Simulation summary

| Crystal | Case | Functional | Remark | Activation energy E_a [eV] | E_a,rev (from adsorbed products) [eV] | Overall ΔE‡ including the desorption step (greatest rise from any state to any that follows it) [eV] |
|---|---|---|---|---|---|---|
| SiO2 (amorphous, OH coverage 4.1 nm⁻²) | reaction O-H* + O-SnMe(NMe2)2* → (O)2SnMe(NMe2)* + HNMe2 (later ligand exchange; following O-H* + SnMe(NMe2)3 → O-SnMe(NMe2)2* + HNMe2; the grafted Sn is bonded to one O of the surface), simulation cell of area 1.45 nm² | HSE06-D3(BJ)//r²SCAN+rVV10 with a ωB97M-V cluster correction | r2SCAN+rVV10 missed its lab check on barriers; a higher saddle may lie on the way; one patch of a glass that a learned potential made | 0.54 | 0.98 | 1.01 |